Relaxed structures from a DFT study of Mg on Hf's site in HfO2 (Pca21)

They can include metastable forms and reference structures, such as a clean host or a free molecule. Learned potentials proposed many of the starting structures, and made any amorphous part.

A periodic cell (Hf47MgO96, charge +1, net moment 1 μB), relaxed in HSE06:
144
Lattice="-5.2461 -10.0602 5.0588 -5.2461 5.0301 -10.1176 5.2461 -5.0301 -10.1176" pbc="T T T"
Hf -0.151 -1.13 -17.73
O -1.429 -4.844 -16.429
O -1.382 0.212 -16.437
O -0.701 -2.155 -15.89
Hf -2.488 -6.246 -15.178
Hf 0.148 -3.858 -15.164
Hf -2.449 -1.185 -15.178
O -3.915 -5.315 -13.863
O -1.258 -4.86 -13.898
O -3.839 -0.207 -13.915
O -1.223 0.194 -13.918
O -1.94 -7.271 -13.408
O -4.553 -2.889 -13.356
O 0.702 -2.868 -13.354
O -1.921 -2.171 -13.359
Hf -2.619 -9.051 -12.711
Hf -0.19 -6.212 -12.651
Hf 2.462 -3.895 -12.664
Hf -2.813 -3.851 -12.647
Hf -0.166 -1.179 -12.645
Hf -2.81 1.168 -12.629
Hf -5.504 -6.05 -12.497
O -4.286 -7.831 -12.232
O -3.969 -10.273 -11.361
O -1.375 -9.886 -11.358
O 1.187 -5.2 -11.391
O 3.8 -4.915 -11.447
O -1.399 -4.802 -11.379
O -4.035 -0.196 -11.384
O -1.4 0.183 -11.395
O -4.017 -5.172 -11.311
O -3.435 -7.796 -11.059
O -0.79 -7.212 -10.852
O 2.021 -2.859 -10.826
O -3.314 -2.842 -10.828
O -5.951 -2.156 -10.821
O -0.666 -2.151 -10.828
O -3.307 2.116 -10.799
O -5.976 -7.108 -10.652
Hf -2.464 -11.262 -10.095
Hf -5.14 -8.914 -10.121
Hf 0.187 -8.859 -10.112
Hf 2.821 -6.184 -10.11
Hf -2.408 -6.059 -10.078
Hf 0.213 -3.829 -10.121
Hf -2.447 -1.158 -10.11
Hf -5.075 1.169 -10.105
Hf -5.076 -3.801 -10.041
O -3.846 -10.223 -8.856
O -1.219 -9.858 -8.852
O 1.406 -5.216 -8.861
O -1.192 -4.817 -8.865
O 4.037 -4.838 -8.859
O -1.212 0.2 -8.859
O -3.815 -5.177 -8.812
O -6.466 -4.828 -8.823
O -3.838 -0.187 -8.846
O -6.47 0.201 -8.843
O -4.51 -7.87 -8.356
O -1.916 -7.199 -8.362
O -1.914 -12.226 -8.267
O 0.71 -7.884 -8.301
O 3.336 -7.195 -8.286
O -4.528 -2.834 -8.274
O 0.789 -2.821 -8.338
O -7.171 -2.17 -8.297
O -1.892 -2.172 -8.314
O -4.533 2.198 -8.312
O -7.192 -7.183 -8.236
Hf -0.15 -11.214 -7.643
Hf -2.791 -8.879 -7.576
Hf 2.464 -8.871 -7.573
Hf -5.422 -6.2 -7.586
Hf -0.157 -6.203 -7.584
Hf 2.494 -3.873 -7.619
Hf -5.44 -1.155 -7.568
Hf -0.169 -1.167 -7.584
Hf -2.801 1.185 -7.582
Hf -8.085 -3.849 -7.517
Hf -2.783 -3.824 -7.545
O -9.207 -5.341 -6.368
O -4.025 -10.251 -6.323
O 1.175 -10.261 -6.308
O -1.412 -9.935 -6.304
O -4.023 -5.223 -6.31
O 1.244 -5.23 -6.338
O -1.392 -4.852 -6.333
O -6.639 -4.819 -6.297
O -4.047 -0.182 -6.319
O -1.406 0.185 -6.339
O -0.69 -12.363 -5.802
O -3.327 -7.893 -5.785
O -5.953 -7.202 -5.784
O -0.715 -7.227 -5.807
O -3.333 -2.857 -5.766
O 1.937 -2.863 -5.787
O -5.975 -2.176 -5.777
O -0.707 -2.183 -5.8
O 1.913 -7.913 -5.745
O -8.675 -2.849 -5.742
O -3.327 2.139 -5.74
Mg 0.153 -14.165 -5.187
Hf -5.092 -8.887 -5.078
Hf 0.156 -8.894 -5.051
Hf -7.722 -6.212 -5.082
Hf -2.451 -6.195 -5.055
Hf -5.067 -3.857 -5.061
Hf 0.191 -3.855 -5.061
Hf -2.451 -1.163 -5.06
Hf -2.475 -11.202 -5.008
O -3.84 -10.253 -3.79
O -1.264 -9.829 -3.778
O -3.814 -5.218 -3.782
O -9.078 -5.124 -3.8
O -6.4 -4.906 -3.804
O -1.201 -4.844 -3.805
O -3.865 -0.212 -3.799
O -1.232 0.195 -3.821
O -4.544 -7.903 -3.269
O 0.714 -2.862 -3.265
O -1.92 -2.18 -3.277
O -1.743 -12.252 -3.222
O -7.175 -7.176 -3.208
O -1.917 -7.189 -3.249
O -4.562 -2.872 -3.232
Hf -2.818 -8.853 -2.526
Hf -5.374 -6.242 -2.504
Hf -0.172 -6.196 -2.526
Hf -2.787 -3.847 -2.523
Hf -0.173 -1.17 -2.523
O -4.027 -10.243 -1.267
O -1.411 -4.846 -1.266
O -1.418 -9.828 -1.235
O -4.028 -5.207 -1.249
O -3.347 -7.86 -0.752
O -5.957 -7.2 -0.701
O -3.35 -2.833 -0.722
O -0.704 -2.193 -0.721
Hf -5.075 -8.892 0
Hf -2.453 -6.201 0.015
Hf -2.491 -11.238 0.069
O -3.866 -10.213 1.267
O -3.841 -5.202 1.273
O -4.537 -7.867 1.778

A periodic cell (Hf47MgO96, charge -1, net moment 1 μB), relaxed in HSE06:
144
Lattice="-5.2461 -10.0602 5.0588 -5.2461 5.0301 -10.1176 5.2461 -5.0301 -10.1176" pbc="T T T"
Hf -0.153 -1.106 -17.755
O -1.411 -4.844 -16.434
O -1.377 0.212 -16.448
O -0.698 -2.158 -15.9
Hf -2.479 -6.239 -15.181
Hf 0.158 -3.85 -15.169
Hf -2.432 -1.17 -15.179
O -3.884 -5.282 -13.877
O -1.239 -4.843 -13.898
O -3.833 -0.198 -13.911
O -1.208 0.204 -13.927
O -1.947 -7.233 -13.377
O 0.69 -2.861 -13.363
O -1.924 -2.163 -13.36
O -4.547 -2.88 -13.347
O -4.554 -7.973 -12.682
Hf -0.163 -1.164 -12.653
Hf -2.718 -8.976 -12.649
Hf -0.189 -6.212 -12.644
Hf -2.802 -3.855 -12.645
Hf 2.45 -3.879 -12.64
Hf -2.799 1.176 -12.635
Hf -5.467 -6.113 -12.55
O -3.981 -10.304 -11.364
O -1.383 -9.879 -11.357
O 1.176 -5.216 -11.385
O 3.782 -4.92 -11.449
O -1.419 -4.831 -11.374
O -4.03 -0.192 -11.381
O -1.399 0.187 -11.394
O -4.025 -5.191 -11.337
O -3.312 -7.884 -10.851
O -0.725 -7.205 -10.827
O -3.321 -2.851 -10.827
O 1.916 -2.876 -10.824
O -5.943 -2.161 -10.819
O -0.7 -2.158 -10.837
O -3.308 2.136 -10.803
O -5.952 -7.116 -10.686
Hf -5.078 -8.882 -10.157
Hf -2.447 -11.255 -10.095
Hf 0.183 -8.892 -10.087
Hf -2.434 -6.152 -10.091
Hf 2.81 -6.183 -10.113
Hf -5.078 -3.831 -10.067
Hf 0.177 -3.843 -10.117
Hf -2.448 -1.163 -10.115
Hf -5.069 1.177 -10.104
O -3.84 -10.233 -8.861
O 1.394 -5.226 -8.859
O 4.014 -4.815 -8.877
O -1.212 0.198 -8.864
O -1.209 -9.886 -8.829
O -3.824 -5.2 -8.827
O -6.461 -4.833 -8.827
O -1.211 -4.835 -8.848
O -3.833 -0.187 -8.844
O -6.452 0.196 -8.843
O -1.933 -12.238 -8.29
O -4.532 -7.885 -8.318
O 0.711 -7.884 -8.287
O -1.91 -7.198 -8.313
O 3.341 -7.188 -8.297
O 0.736 -2.856 -8.309
O -4.528 -2.848 -8.284
O -7.158 -2.171 -8.295
O -1.902 -2.17 -8.313
O -4.533 2.195 -8.309
O -7.19 -7.178 -8.247
Hf -2.79 -8.892 -7.584
Hf 2.466 -8.875 -7.573
Hf -5.419 -6.209 -7.576
Hf -0.158 -6.198 -7.579
Hf 2.483 -3.872 -7.618
Hf -2.783 -3.843 -7.564
Hf -5.424 -1.163 -7.571
Hf -0.159 -1.166 -7.598
Hf -2.796 1.188 -7.581
Hf -0.18 -11.28 -7.515
Hf -8.076 -3.851 -7.522
O -9.225 -5.3 -6.359
O -4.02 -10.252 -6.335
O 1.216 -10.227 -6.311
O -1.408 -9.848 -6.301
O -4.019 -5.22 -6.313
O 1.244 -5.218 -6.331
O -6.631 -4.822 -6.301
O -1.392 -4.839 -6.321
O -4.034 -0.186 -6.32
O -1.4 0.183 -6.342
O -0.721 -12.226 -5.767
O -3.324 -7.883 -5.778
O -5.95 -7.197 -5.769
O -0.694 -7.192 -5.769
O -3.322 -2.86 -5.769
O 1.942 -2.865 -5.767
O -8.597 -2.847 -5.772
O -5.941 -2.163 -5.761
O -0.695 -2.172 -5.789
O 1.922 -7.891 -5.748
O -3.315 2.137 -5.746
Mg 0.115 -14.004 -5.188
Hf -2.398 -11.271 -5.053
Hf -5.069 -8.892 -5.072
Hf 0.165 -8.89 -5.051
Hf -7.732 -6.18 -5.067
Hf -5.069 -3.858 -5.053
Hf 0.191 -3.848 -5.054
Hf -2.445 -1.164 -5.056
Hf -2.444 -6.197 -5.05
O -3.841 -10.257 -3.799
O -1.239 -9.838 -3.776
O -9.079 -5.155 -3.793
O -3.821 -5.214 -3.783
O -6.431 -4.867 -3.79
O -1.2 -4.843 -3.793
O -3.851 -0.203 -3.793
O -1.22 0.193 -3.82
O -4.539 -7.895 -3.26
O -1.918 -2.183 -3.271
O -1.86 -12.215 -3.202
O -7.171 -7.182 -3.22
O -1.917 -7.193 -3.241
O -4.554 -2.868 -3.233
O 0.709 -2.862 -3.248
Hf -2.808 -8.884 -2.539
Hf -5.4 -6.22 -2.518
Hf -0.171 -6.202 -2.521
Hf -2.788 -3.846 -2.512
Hf -0.167 -1.154 -2.511
O -4.025 -10.247 -1.27
O -4.031 -5.22 -1.251
O -1.41 -4.851 -1.26
O -1.414 -9.846 -1.244
O -3.33 -7.879 -0.736
O -5.952 -7.208 -0.721
O -3.334 -2.855 -0.712
O -0.703 -2.192 -0.719
Hf -2.471 -11.23 0.048
Hf -5.069 -8.89 -0.001
Hf -2.457 -6.205 0.022
O -3.857 -10.226 1.259
O -3.814 -5.198 1.277
O -4.539 -7.878 1.789

A periodic cell (Hf47MgO96), relaxed in HSE06:
144
Lattice="-5.2461 -10.0602 5.0588 -5.2461 5.0301 -10.1176 5.2461 -5.0301 -10.1176" pbc="T T T"
Hf -0.181 -1.159 -17.697
O -1.415 -4.865 -16.443
O -1.351 0.145 -16.412
O -0.725 -2.211 -15.906
Hf -2.455 -6.212 -15.173
Hf 0.17 -3.866 -15.188
Hf -2.449 -1.17 -15.186
O -3.797 -5.212 -13.875
O -1.202 -4.846 -13.911
O -3.833 -0.215 -13.882
O -1.213 0.187 -13.897
O -4.666 -7.872 -13.36
O -1.943 -7.199 -13.359
O 0.702 -2.861 -13.417
O -1.917 -2.16 -13.361
O -4.562 -2.91 -13.32
Hf -0.169 -6.221 -12.662
Hf 2.454 -3.87 -12.689
Hf -2.798 -8.889 -12.638
Hf -2.755 -3.828 -12.635
Hf -0.165 -1.19 -12.649
Hf -2.79 1.173 -12.639
Hf -5.272 -6.143 -12.537
O -4.011 -10.248 -11.383
O -1.411 -9.849 -11.38
O 1.224 -5.235 -11.42
O -1.38 -4.845 -11.38
O 3.823 -4.842 -11.4
O -4.018 -0.19 -11.372
O -1.393 0.195 -11.373
O -3.981 -5.183 -11.341
O 1.849 -2.842 -10.977
O -3.363 -7.844 -10.87
O -5.981 -7.211 -10.893
O -0.703 -2.184 -10.853
O -0.701 -7.201 -10.836
O -3.314 -2.845 -10.825
O -5.943 -2.156 -10.816
O -3.308 2.166 -10.814
Hf 0.211 -3.917 -10.172
Hf -2.447 -11.228 -10.117
Hf -5.101 -8.911 -10.137
Hf 0.188 -8.879 -10.099
Hf -2.423 -6.206 -10.094
Hf 2.789 -6.176 -10.069
Hf -5.067 -3.82 -10.078
Hf -2.424 -1.167 -10.116
Hf -5.068 1.179 -10.117
O -3.836 -10.236 -8.861
O 1.35 -5.225 -8.875
O 4.088 -4.917 -8.892
O -1.212 -9.87 -8.845
O -3.811 -5.204 -8.841
O -6.437 -4.838 -8.839
O -1.188 -4.794 -8.843
O -3.823 -0.199 -8.847
O -6.454 0.19 -8.849
O -1.228 0.231 -8.848
O 0.972 -2.65 -8.426
O 2.414 -2.419 -8.435
O -1.913 -12.228 -8.317
O -4.538 -7.872 -8.331
O 0.702 -7.905 -8.287
O -7.152 -7.189 -8.281
O -1.9 -7.183 -8.316
O 3.31 -7.209 -8.278
O -4.495 -2.838 -8.295
O -7.146 -2.182 -8.3
O -1.789 -2.191 -8.321
O -4.538 2.174 -8.315
Hf -0.187 -11.232 -7.561
Hf -2.793 -8.859 -7.604
Hf 2.443 -8.884 -7.557
Hf -5.4 -6.194 -7.579
Hf -0.127 -6.181 -7.583
Hf -8.036 -3.863 -7.572
Hf -2.76 -3.854 -7.577
Hf -5.41 -1.164 -7.58
Hf -0.189 -1.06 -7.558
Hf -2.809 1.201 -7.594
Mg 2.462 -4.099 -7.399
O 1.188 -10.267 -6.286
O -4.037 -10.23 -6.339
O -1.427 -9.852 -6.315
O 1.216 -5.28 -6.276
O -9.276 -5.229 -6.318
O -4.01 -5.209 -6.321
O -6.647 -4.825 -6.315
O -1.386 -4.847 -6.322
O -4.017 -0.187 -6.334
O -1.39 0.216 -6.328
O -3.34 -7.872 -5.8
O -5.942 -7.165 -5.763
O -0.704 -7.228 -5.771
O -8.591 -2.858 -5.769
O -3.313 -2.856 -5.78
O -5.941 -2.169 -5.761
O -0.693 -2.169 -5.817
O -3.321 2.172 -5.782
O -0.787 -12.247 -5.746
O 1.903 -7.933 -5.729
O 1.908 -2.883 -5.635
Hf 0.136 -13.935 -5.059
Hf -2.56 -11.225 -5.145
Hf -5.076 -8.846 -5.056
Hf -2.425 -6.205 -5.057
Hf -5.061 -3.861 -5.054
Hf -2.435 -1.18 -5.063
Hf 0.151 -8.907 -5.02
Hf -7.698 -6.188 -5.048
Hf 0.21 -3.854 -5.045
O -3.852 -10.167 -3.819
O -1.226 -10.135 -3.765
O -9.06 -5.183 -3.79
O -3.817 -5.223 -3.784
O -1.209 -4.867 -3.782
O -6.446 -4.829 -3.79
O -3.835 -0.209 -3.814
O -1.204 0.181 -3.808
O -1.876 -7.272 -3.284
O -1.912 -2.179 -3.271
O -4.534 -7.868 -3.23
O -7.161 -7.174 -3.233
O -4.538 -2.873 -3.242
O 0.688 -2.887 -3.187
Hf -2.782 -8.893 -2.506
Hf -5.407 -6.186 -2.52
Hf -0.153 -6.202 -2.518
Hf -2.78 -3.854 -2.512
Hf -0.175 -1.183 -2.511
O -4.01 -10.24 -1.255
O -1.369 -9.859 -1.258
O -1.402 -4.854 -1.263
O -4.024 -5.216 -1.248
O -3.312 -7.887 -0.712
O -5.937 -7.182 -0.704
O -3.32 -2.86 -0.703
O -0.713 -2.18 -0.721
Hf -2.456 -11.27 0.017
Hf -5.059 -8.863 0.027
Hf -2.446 -6.192 0.023
O -3.831 -10.245 1.273
O -3.836 -5.228 1.292
O -4.542 -7.885 1.831

A periodic cell (Hf47MgO96, charge -2), relaxed in HSE06:
144
Lattice="-5.2461 -10.0602 5.0588 -5.2461 5.0301 -10.1176 5.2461 -5.0301 -10.1176" pbc="T T T"
Hf -0.186 -1.149 -17.702
O -1.368 0.196 -16.455
O -1.41 -4.854 -16.442
O -0.715 -2.179 -15.896
Hf -2.457 -6.208 -15.17
Hf 0.164 -3.851 -15.181
Hf -2.455 -1.126 -15.222
O -3.834 -5.223 -13.911
O -1.213 -4.84 -13.915
O -3.836 -0.198 -13.895
O -1.225 0.197 -13.91
O -4.52 -7.902 -13.36
O -1.906 -7.202 -13.37
O -4.549 -2.866 -13.352
O 0.701 -2.859 -13.383
O -1.927 -2.165 -13.366
Hf 2.446 -3.863 -12.656
Hf -2.778 -8.886 -12.639
Hf -5.454 -6.238 -12.645
Hf -0.167 -6.191 -12.638
Hf -2.794 -3.855 -12.643
Hf -0.184 -1.181 -12.642
Hf -2.803 1.174 -12.642
O -4.004 -10.264 -11.388
O -1.393 -9.871 -11.377
O -4.03 -5.22 -11.379
O 1.223 -5.208 -11.403
O -1.412 -4.855 -11.387
O 3.831 -4.838 -11.405
O -4.036 -0.188 -11.372
O -1.418 0.191 -11.381
O 1.915 -2.852 -10.874
O -3.328 -7.899 -10.835
O -5.936 -7.178 -10.797
O -0.705 -7.203 -10.835
O -3.334 -2.864 -10.829
O -5.951 -2.173 -10.828
O -0.716 -2.176 -10.839
O -3.317 2.162 -10.812
Hf -2.451 -11.232 -10.117
Hf -5.096 -8.909 -10.142
Hf 0.179 -8.879 -10.101
Hf -2.456 -6.206 -10.113
Hf 2.782 -6.163 -10.07
Hf -5.081 -3.874 -10.122
Hf 0.212 -3.856 -10.066
Hf -2.449 -1.179 -10.114
Hf -5.079 1.185 -10.109
O -3.844 -10.253 -8.861
O -1.22 -9.877 -8.851
O 1.341 -5.284 -8.879
O 4.117 -4.943 -8.926
O -1.247 -4.823 -8.853
O -3.837 -0.193 -8.851
O -6.457 0.178 -8.853
O -1.208 0.182 -8.857
O -3.85 -5.227 -8.85
O -6.462 -4.835 -8.839
O -1.916 -12.236 -8.318
O -4.551 -7.899 -8.299
O 0.686 -7.921 -8.274
O -7.175 -7.181 -8.261
O -1.918 -7.2 -8.305
O 3.323 -7.225 -8.295
O -4.547 -2.868 -8.305
O 0.696 -2.828 -8.343
O -7.167 -2.173 -8.299
O -1.941 -2.158 -8.294
O -4.538 2.17 -8.306
Hf -0.18 -11.237 -7.578
Hf -2.798 -8.89 -7.578
Hf 2.445 -8.887 -7.572
Hf -5.414 -6.212 -7.583
Hf -0.135 -6.168 -7.594
Hf -8.043 -3.864 -7.581
Hf -2.794 -3.862 -7.59
Hf -5.414 -1.18 -7.587
Hf -0.152 -1.202 -7.594
Hf -2.794 1.172 -7.591
Mg 2.424 -3.781 -7.472
O 1.212 -10.26 -6.319
O -4.053 -10.238 -6.33
O -1.415 -9.89 -6.313
O -9.278 -5.23 -6.318
O -4.028 -5.218 -6.32
O 1.206 -5.246 -6.291
O -6.651 -4.838 -6.314
O -1.405 -4.84 -6.329
O -4.033 -0.189 -6.331
O -1.411 0.2 -6.324
O -0.691 -12.245 -5.787
O -3.324 -7.885 -5.773
O 1.925 -7.9 -5.765
O -5.937 -7.195 -5.762
O -0.707 -7.204 -5.761
O -8.557 -2.867 -5.778
O -3.329 -2.862 -5.776
O -5.941 -2.169 -5.772
O -0.713 -2.17 -5.783
O -3.324 2.164 -5.776
O 1.899 -2.848 -5.65
Hf -5.069 -8.895 -5.057
Hf 0.171 -8.885 -5.054
Hf -7.689 -6.206 -5.05
Hf -2.435 -6.201 -5.056
Hf 0.203 -3.859 -5.067
Hf -2.446 -1.171 -5.07
Hf 0.165 -13.935 -5.041
Hf -2.435 -11.287 -4.996
Hf -5.067 -3.855 -5.05
O -3.829 -10.228 -3.799
O -1.209 -9.845 -3.784
O -9.035 -5.211 -3.79
O -3.825 -5.212 -3.788
O -6.438 -4.847 -3.787
O -1.211 -4.84 -3.791
O -3.842 -0.193 -3.808
O -1.218 0.184 -3.806
O -1.881 -12.223 -3.259
O -1.928 -2.166 -3.258
O -4.535 -7.886 -3.243
O -7.153 -7.201 -3.239
O -1.922 -7.19 -3.235
O -4.54 -2.86 -3.237
O 0.681 -2.882 -3.193
Hf -2.785 -8.89 -2.527
Hf -5.403 -6.204 -2.521
Hf -0.166 -6.199 -2.527
Hf -2.786 -3.846 -2.513
Hf -0.185 -1.181 -2.517
O -4.032 -10.248 -1.269
O -1.41 -9.868 -1.259
O -4.026 -5.219 -1.257
O -1.41 -4.85 -1.261
O -3.327 -7.892 -0.712
O -5.944 -7.199 -0.716
O -3.326 -2.86 -0.7
O -0.716 -2.186 -0.735
Hf -2.459 -11.252 0.013
Hf -5.077 -8.895 -0.001
Hf -2.45 -6.207 0.007
O -3.847 -10.253 1.269
O -3.837 -5.229 1.268
O -4.542 -7.895 1.813
